compound  space group  method  polycrystalline shear modulus in the Voigt-Reuss-Hill approximation [GPa]  isotropic Young's modulus in the Voigt–Reuss–Hill (VRH) scheme [GPa]
RuNbO4  Cmmm  SevenNet-l3i5 (machine-learned potential)  71.15  194.2